DFT results

- P42/mnm MgF2(110) on Pnnm RuSb2(010): r2SCAN+rVV10 with HSE06 band edges band offset VBM(MgF₂) − VBM(RuSb₂) -6.35 eV, band offset CBM(MgF₂) − CBM(RuSb₂) 2.76 eV
- Hf₂S(101̄0)/BaMgF₄(010): r2SCAN+rVV10 with HSE06 band edges (remark: this method failed a lab check: a barrier's change between two metals on one substrate) Schottky barrier Φn 2.50 eV, Schottky barrier Φp 6.96 eV
- orthorhombic BaTiO₃(100) on top of CaF₂(111), lattice match 3: r2SCAN+rVV10 with HSE06 band edges band offset VBM(BaTiO₃) − VBM(CaF₂) 2.74 eV, band offset CBM(BaTiO₃) − CBM(CaF₂) -3.24 eV
- Y₃Si₅/CdS(101̄0) stack: r2SCAN with HSE06 band edges (remark: this method failed a lab check: a barrier's change between two contacts on one III–V crystal; this method failed a lab check: a barrier's change between two nitrides or other such compounds on Si or Ge) Schottky barrier Φn -0.0830 eV, Schottky barrier Φp 2.25 eV